the CsF(100)/MoSe2(0001) interface was studied in r2SCAN+rVV10 with HSE06 band edges, where its valence-band edge of the film above that of the substrate equals -1.49 eV and its conduction-band edge of the film above that of the substrate equals 4.45 eV.